Calculated properties

Compound  Space group  experimental value  Method  Remark  Result
ordered Sn0.5Si0.5O2  Fmmm, orthorhombic  -  TPSS  doubtful  hole effective mass (harmonic mean over directions) 1.585 m_0
rock-salt BaS  Fm-3m  a = 6.39 Å (rock salt)  DFT-PBE  -  cell length a 6.426 Å